regular Si-Si bond with added OH near the interface of SiO2 on Si0.75Ge0.25(001) strained to Si, 1.6 Å from interface 1 on the Si0.75Ge0.25 side | HSE06 (remark: one site in one model; a metastable level; a lower structure may be missing; its depth differs with its charge; this method missed its lab check) | transition level above valence band of Si0.75Ge0.25 (0/-1) 0.53 eV